First-principles data

VRhIrGa [I-4m2, tetragonal] by r2SCAN meta-GGA -> avg. spin mag. moment per V (own + induced) 0.91 Bohr magnetons
InTi2F8 [Immm, orthorhombic] by r2SCAN meta-GGA -> avg. spin mag. moment per Ti (own + induced) 0.50 Bohr magnetons
HfV2F8 [C2/m, monoclinic] by r2SCAN+U -> avg. spin mag. moment per V (own + induced) 3 Bohr magnetons
PaVO4F [C2/m] by r2SCAN meta-GGA -> avg. spin mag. moment per V (own + induced) 1 Bohr magnetons
KGdMnSe3 [Cmcm, orthorhombic] by r2SCAN meta-GGA -> avg. spin mag. moment per Gd (own + induced) 6.99 Bohr magnetons, avg. spin mag. moment per Mn (own + induced) 4.85 Bohr magnetons
Fr2MoOCl5 [I4mm] by r2SCAN+U+rVV10 -> avg. spin mag. moment per Mo (own + induced) 1 Bohr magnetons
Ti2PdSn [I4/mmm, tetragonal] by r2SCAN meta-GGA -> avg. spin mag. moment per Ti (own + induced) 1.08 Bohr magnetons
VRhP [P-62m] by r2SCAN meta-GGA -> avg. spin mag. moment per V (own + induced) 1.75 Bohr magnetons
CsK2PtO2 [Pnnm, orthorhombic] by r2SCAN+rVV10 -> avg. spin mag. moment per Pt (own + induced) 1 Bohr magnetons
LaSc5Zn6 [Immm] by r2SCAN meta-GGA -> avg. spin mag. moment per La (own + induced) 0.28 Bohr magnetons
BaVWO6 [C2] by r2SCAN+U -> avg. spin mag. moment per V (own + induced) 1 Bohr magnetons
NbMnIrGa [F-43m, cubic] by r2SCAN meta-GGA -> avg. spin mag. moment per Mn (own + induced) 3.35 Bohr magnetons
NiSc2GeO6 [R3, rhombohedral] by r2SCAN+U -> avg. spin mag. moment per Ni (own + induced) 2 Bohr magnetons
Cr6AlSi [Pm-3] by r2SCAN meta-GGA (remark: With all its spins parallel, the crystal lies 41 meV per spin above this order in r2SCAN, which is far less than in the model. So its spins don't follow the model, and none of these values can be relied on) -> avg. spin mag. moment per Cr (own + induced) 1.82 Bohr magnetons
NiIr4 [R-3m] by r2SCAN meta-GGA -> avg. spin mag. moment per Ni (own + induced) 0.84 Bohr magnetons
TlCuPO4 [C2/c, monoclinic] by r2SCAN+U -> avg. spin mag. moment per Cu (own + induced) 1 Bohr magnetons
C8H9F8N4NiP [P4/nmm, tetragonal] by r2SCAN+rVV10 -> avg. spin mag. moment per Ni (own + induced) 2 Bohr magnetons
Tl2ReF7 [C2/c] by r2SCAN meta-GGA -> avg. spin mag. moment per Re (own + induced) 2 Bohr magnetons
NaFeV2O7 [C2, monoclinic] by r2SCAN+U -> avg. spin mag. moment per Fe (own + induced) 5 Bohr magnetons
Sr3Fe2O5 [Cmmm, orthorhombic] by r2SCAN meta-GGA -> avg. spin mag. moment per Fe (own + induced) 3.88 Bohr magnetons
C4H6CuO6 [P21/c, monoclinic] by r2SCAN+rVV10 -> avg. spin mag. moment per Cu (own + induced) 1 Bohr magnetons
NaCoF3 [Cmcm, orthorhombic] by r2SCAN+U -> avg. spin mag. moment per Co (own + induced) 3 Bohr magnetons
RuO2 [Pbcn, orthorhombic] by r2SCAN meta-GGA -> avg. spin mag. moment per Ru (own + induced) 1.31 Bohr magnetons
CaCu2O3 [Cmmm] by r2SCAN meta-GGA -> avg. spin mag. moment per Cu (own + induced) 0.64 Bohr magnetons